formula & symmetry & system & method & remark & result \\
\hline
MoO₃ & Cmcm, #63 & uniaxial [100] strain of -1% & r2SCAN+rVV10 & - & elastic strain energy 1.933 meV atom⁻¹; uniaxial normal stress (compression negative) -4.721 GPa \\
gamma-brass Au₉In₄ & - & under biaxial strain of +1.5% in the (001) plane & PET-OMat-S (machine-learned potential) & - & elastic strain energy 1.000 meV atom⁻¹; mean in-plane normal stress in the tension-positive convention 0.566 GPa \\
FeCo₇ & Fm-3m, #225 & under biaxial strain of -2% in the (001) plane & GGA-PBEsol & - & elastic strain energy 8.799 meV atom⁻¹; mean in-plane normal stress in the tension-positive convention -6.743 GPa \\
COSe & R3m, #160 & +4.5% biaxial strain parallel to (10-10), zero out-of-plane strain & DFT-LDA & - & elastic strain energy 6.024 meV atom⁻¹; mean in-plane normal stress in the tension-positive convention 1.034 GPa \\
Bi₂TeI & R-3m, #166 & under biaxial strain of -2.4% in the (0001) plane & DFT-LDA & - & elastic strain energy 6.899 meV atom⁻¹; mean in-plane normal stress in the tension-positive convention -1.339 GPa \\
Ni₅AgIn₉ & P31m, #157 & under biaxial strain of +2% in the (0001) plane & HSE & doubtful & elastic strain energy 8.656 meV atom⁻¹ \\
MnZrO₃ & R3c, #161 & under biaxial strain of +0.75% in the (0001) plane & PET-OMat-S (machine-learned potential) & - & elastic strain energy 1.172 meV atom⁻¹; mean in-plane normal stress in the tension-positive convention 2.051 GPa \\
Ti5Co6Cu & Immm & +3% uniaxial strain along [001] & EAM (force field) & doubtful: it relaxed to a cell whose proportions differ from the given one's by over 8% & elastic strain energy 1.654 meV atom⁻¹; uniaxial normal stress (compression negative) 0.914 GPa \\
C40 TaSi2 & P6422 & +2% uniaxial strain along [11-20] & MACE-MPA-0 (machine-learned potential) & - & elastic strain energy 7.156 meV atom⁻¹; uniaxial normal stress (compression negative) 7.863 GPa \\
WSi & P2₁3, #198 & uniaxial [111] strain of +3% & PET-MAD-S 1.6 (machine-learned potential) & - & elastic strain energy 12.98 meV atom⁻¹; uniaxial normal stress (compression negative) 9.985 GPa \\
Cu₃AgTiTe₄ & I222, #23 & under biaxial strain of -0.8% in the (001) plane & PET-OMAD-S (machine-learned potential) & - & elastic strain energy 0.644 meV atom⁻¹; mean in-plane normal stress in the tension-positive convention -0.538 GPa \\
post-perovskite MgGeO3 & Cmcm & +1% biaxial strain in the (001) plane, other dimensions held & GGA-PBEsol & - & elastic strain energy 2.328 meV atom⁻¹; mean in-plane normal stress in the tension-positive convention 4.324 GPa \\
NbPt₅Zn₂ & I4/mmm, #139 & under biaxial strain of -3% in the (001) plane & r²SCAN & doubtful & elastic strain energy 24.96 meV atom⁻¹ \\
tetragonal perovskite KMnF₃ & I4/mcm, #140 & under uniaxial strain of +3% in the [001] direction, other dimensions fixed & PET-OMat-S+D3(BJ) (machine-learned potential) & not the ground state & elastic strain energy 4.564 meV atom⁻¹; uniaxial normal stress (compression negative) 3.077 GPa \\
AlIn₃Br₁₂ & C2, #5 & under biaxial strain of +2.4% in the (100) plane & PET-MAD-S 1.6+D3(BJ) (machine-learned potential) & - & elastic strain energy 5.819 meV atom⁻¹; mean in-plane normal stress in the tension-positive convention 1.241 GPa \\
GaAlP2 & P3m1 & +2% biaxial strain in the (0001) plane & GFN1-xTB (tight binding) & - & elastic strain energy 8.202 meV atom⁻¹; mean in-plane normal stress in the tension-positive convention 2.881 GPa \\
Mn₈Sn & I4/mmm, #139 & uniaxial [001] strain of +2% & PET-OMat-S (machine-learned potential) & - & elastic strain energy 1.786 meV atom⁻¹; uniaxial normal stress (compression negative) 2.454 GPa \\
alpha-SeO₂ & - & under +6.75% shear between [110] and [001] & SevenNet-0+D3(BJ) (machine-learned potential) & - & elastic strain energy 0.280 meV atom⁻¹; σ_shear 0.195 GPa \\
cuprite Cu₂O & - & under +6.75% shear between [110] and [001] & rigid-ion Morse (force field) & - & elastic strain energy 3.768 meV atom⁻¹; σ_shear 1.433 GPa \\
TbCuAs2 & P4/nmm & +1.5% biaxial strain in the (001) plane & SevenNet-l3i5 (machine-learned potential) & - & elastic strain energy 3.505 meV atom⁻¹; mean in-plane normal stress in the tension-positive convention 1.929 GPa \\
LiMgFeO₃ & Imm2, #44 & uniaxial [001] strain of -1.5% & PET-OMat-S (machine-learned potential) & - & elastic strain energy 1.415 meV atom⁻¹; uniaxial normal stress (compression negative) -3.177 GPa \\
delafossite PdCoO2 & R-3m & +2.4% shear strain between [1-100] and [0001] & MACE-MPA-0 (machine-learned potential) & - & elastic strain energy 0.349 meV atom⁻¹; σ_shear 0.430 GPa \\
gray As & R-3m, #166 & under biaxial strain of -1.2% in the (0001) plane & PET-OMat-S+D3(BJ) (machine-learned potential) & - & elastic strain energy 2.237 meV atom⁻¹; mean in-plane normal stress in the tension-positive convention -1.440 GPa \\
Na2PtC6N6 & P-31m & +0.5% biaxial strain in the (0001) plane & PET-OMAD-S (machine-learned potential) & - & elastic strain energy 0.047 meV atom⁻¹; mean in-plane normal stress in the tension-positive convention 0.095 GPa \\
Mg2ZnAs2 & Ibam & +3% uniaxial strain along [001], other dimensions held & GGA-PBEsol & - & elastic strain energy 4.295 meV atom⁻¹; uniaxial normal stress (compression negative) 2.319 GPa \\
BaTiAs₂O₈ & P-3, #147 & under biaxial strain of +3% in the (0001) plane & MACE-MPA-0 (machine-learned potential) & - & elastic strain energy 4.608 meV atom⁻¹; mean in-plane normal stress in the tension-positive convention 1.570 GPa \\
AuCoO₂ & P6₃/mmc, #194 & uniaxial [0001] strain of -2.25% & r2SCAN+rVV10 & - & elastic strain energy 6.896 meV atom⁻¹; uniaxial normal stress (compression negative) -9.186 GPa \\
Ir₃Pt₂Al₅ & P4/mmm, #123 & under biaxial strain of +1% in the (001) plane & GGA-PBEsol & doubtful & elastic strain energy 1.948 meV atom⁻¹ \\
Fe₃B & Pnma, #62 & under uniaxial strain of +1.5% in the [001] direction, other dimensions fixed & MACE-MPA-0 (machine-learned potential) & - & elastic strain energy 2.052 meV atom⁻¹; uniaxial normal stress (compression negative) 4.393 GPa \\
Nb₂Ru₃Sn₂ & R3m, #160 & under +2.25% shear between [1-100] and [11-20] & GGA-PBEsol & - & elastic strain energy 2.341 meV atom⁻¹; σ_shear 1.963 GPa \\
μ-Ta₇Co₆ & - & under biaxial strain of +0.5% in the (0001) plane & SevenNet-l3i5 (machine-learned potential) & - & elastic strain energy 0.681 meV atom⁻¹; mean in-plane normal stress in the tension-positive convention 1.501 GPa \\
In₃GaP₄ & Amm2, #38 & under biaxial strain of +0.75% in the (001) plane & PET-OMat-S (machine-learned potential) & - & elastic strain energy 0.778 meV atom⁻¹; mean in-plane normal stress in the tension-positive convention 0.660 GPa \\